Simulation summary

the reaction cyclo[C(CHCH)CHCHCHCH]* → cyclo[C(CHC)CHCHCHCH]* + H* on Mo(110) was studied in optB88-vdW//rev-vdW-DF2 (remark: not checked against measurements), where its reaction energy (each species adsorbed separately) equals -0.25 eV. Within r2SCAN+rVV10//rev-vdW-DF2, the surface reaction CH₂CHCO(ads) + O(ads) → CHCHCO(ads) + OH(ads) on Ru(0001) (remark: not checked against measurements) is found to have a reaction energy (each species adsorbed separately) of 0.41 eV. the reaction SiCl3N(CH3)2* → N(CH3)2* + SiCl3* on Si-terminated C49-TiSi2(021) (axes a < c < b) was studied in rev-vdW-DF2 (remark: not checked against measurements), where its reaction energy (each species adsorbed separately) equals -0.79 eV. Within r2SCAN+rVV10, the reaction Si-O + HF → Si-F + H-O of one molecule with one Si-O bond in densified glassy SiO₂ (single reaction site picked for a low TS: breaking bond 1.65 Å, first shell of attacked Si 4 O, first shell of leaving O 2 Si, angle at leaving atom 123°) (remark: this method missed its lab check on reaction energies; the glass is a bond-switching model) is found to have a reaction energy (from the free gas and the empty glass, negative if favourable) of -1.22 eV.